2D heterostructure InOBr/arsenene by HSE06 with r²SCAN's spin-orbit shift → calculated Eg(arsenene) 2.12 eV, calculated Eg(InOBr) 3.65 eV
MgS₁₋ₓSeₓ (x = 0.125)/Hg₀.₅Zn₀.₀₆₂₅Cd₀.₄₃₇₅S heterojunction on GaAs(001) by HSE06+SOC → conduction-band edge of Hg₀.₅Zn₀.₀₆₂₅Cd₀.₄₃₇₅S above that of MgS₀.₈₇₅Se₀.₁₂₅ -2.05 eV, valence-band edge of MgS₀.₈₇₅Se₀.₁₂₅ above that of Hg₀.₅Zn₀.₀₆₂₅Cd₀.₄₃₇₅S -1.05 eV, calculated Eg(MgS₀.₈₇₅Se₀.₁₂₅) 4.23 eV, calculated Eg(Hg₀.₅Zn₀.₀₆₂₅Cd₀.₄₃₇₅S) 1.13 eV
Li₃PO₄(010)–Ir(111) interface by r²SCAN+rVV10 (remark: this method failed a lab check: a work of adhesion's change between two substrates) → ideal work of separation 0.750 J/m^2, metal–substrate work of adhesion Wa (not exceeding 2σ_metal) 0.746 J/m^2, contact angle θ 138 degrees
2D heterostructure GeBi₂Te₄/PtSTe by r²SCAN+rVV10 with HSE06 band edges → conduction-band edge of GeBi₂Te₄ above that of PtSTe -0.877 eV
Pd₁₆S₇(110) (I-43m)/MoP(10-11) (P-6m2) interface by r²SCAN+rVV10 → ideal work of separation 3.13 J/m^2, shortest interatomic distance across the interface 2.23 Å, contact potential difference Φ(Pd₁₆S₇) − Φ(MoP) 0.479 eV
BaZrN₂(001) (P4/nmm)/Na₂PtO₂(001) (Immm) stack, lattice match 2 by r²SCAN+rVV10 with HSE06 band edges → valence-band edge of BaZrN₂ above that of Na₂PtO₂ 1.01 eV, conduction-band edge of BaZrN₂ above that of Na₂PtO₂ -0.199 eV
PtSe₂(0001) (P-3m1)/BP(111)B (F-43m) interface by r²SCAN+rVV10 (remark: this method failed a lab check: work of separation) → ideal work of separation 0.573 J/m^2
Pnnm Zr2Se(100) on Fm-3m Cu(110), fit 2 by r²SCAN+rVV10 → ideal work of separation 2.05 J/m^2, shortest interatomic distance across the interface 2.27 Å, contact potential difference Φ(Zr₂Se) − Φ(Cu) -0.573 eV
AlInN₂(010) (Pmc2₁) [wurtzite (10-10)]/Si₂N₂O(110) (Cmc2₁) stack by r²SCAN+rVV10 with HSE06 band edges → valence-band edge of AlInN₂ above that of Si₂N₂O 1.16 eV, conduction-band edge of AlInN₂ above that of Si₂N₂O -2.97 eV
2D heterostructure PtSeS/PdSe₂ by r²SCAN+rVV10 with HSE06 band edges → conduction-band edge of PtSeS above that of PdSe₂ -0.726 eV
ZnSe(110) (F-43m)/PbZrO₃(100) (Pbam) stack, lattice match 3 by r²SCAN+rVV10 with HSE06 band edges → valence-band edge of ZnSe above that of PbZrO₃ 0.0564 eV, conduction-band edge of ZnSe above that of PbZrO₃ -1.14 eV
YB₄(100) (P4/mbm)/InP(111)B (F-43m) interface by r²SCAN+rVV10 (remark: this method failed a lab check: work of separation) → ideal work of separation 2.73 J/m^2
AgCd₂GaS₄(110) (Pmn2₁) covered by Hf(0001) (P6₃/mmc) by r²SCAN+rVV10 with HSE06 band edges (remark: this method failed a lab check: a barrier's change between two metals on one substrate) → Schottky barrier height for electrons 0.155 eV, Schottky barrier height for holes 2.07 eV
Cs₂HgO₂(001) (I4/mmm)/BaS(100) (Fm-3m) stack by r²SCAN+rVV10 with HSE06 band edges → valence-band edge of Cs₂HgO₂ above that of BaS -1.39 eV, conduction-band edge of Cs₂HgO₂ above that of BaS -1.04 eV
4H SiC(10-10) covered by Pd₂Si(10-10) (P-62m) by r²SCAN+rVV10 with HSE06 band edges (remark: this method failed a lab check: a barrier's change between two metals on one substrate) → Schottky barrier height for electrons 1.75 eV, Schottky barrier height for holes 1.39 eV
C2/c SrGeO3(11-1) on Pnma MoO3(100) by r²SCAN+rVV10 with HSE06 band edges → valence-band edge of SrGeO₃ above that of MoO₃ 1.44 eV, conduction-band edge of SrGeO₃ above that of MoO₃ 3.51 eV